fragmentation of CuCl into copper and chlorine atoms in the vapor phase by PBE0-D3(BJ)//ωB97X-D3(BJ) (remark: not checked against measurements) → bond strength (BDE, 0 K) 3.62 eV
gas-phase dissociation SnCpMe3 → SnCpMe2 + CH3 by ωB97M-V//ωB97X-D3(BJ) (remark: not checked against measurements) → bond strength (BDE, 0 K) 2.93 eV